crystal & symmetry & case & method & remark & result \\
\hline
CrPS4 & C2/m, no. 12 & -1.5% biaxial strain in the (001) plane & rev-vdW-DF2 & - & conduction-band effective mass 1.14 m₀ \\
SnSi2Ge3 & I-4m2 & +2% biaxial strain in the (001) plane & GFN1-xTB (tight binding) & - & ΔE vs. the undeformed cell 5.739 meV per atom; avg. in-plane stress (+ = tension) 1.835 GPa \\
HfZr2VN4 & Pmm2, no. 25 & - & LDA & - & density of states within about 0.2 eV of the Fermi energy 0.478 states/eV per atom; maximum site-projected spin moment 0.036 Bohr magnetons \\
Nb3CN2 & Amm2 & - & PET-OMat-S (machine-learned potential) & - & B0 272 GPa \\
MgSn2O3 & P2_1/m, no. 11 & - & PBE+D3(BJ) & - & min. Mg–1NN distance 1.986 Å; longest Mg–neighbour distance in the first coordination sphere 2.030 Å \\
SrSnBr4 & P4/nmm, no. 129 & - & LDA & doubtful: it includes the strain energy of another functional's geometry & E_form -1.6 eV/atom \\
Sc3BiO6 & R3 & - & TASK & - & conduction-band effective mass 1.39 m₀ \\
K2BiAsSnS6 & P3, no. 143 & - & LDA & - & V/N 25 Å³ per atom \\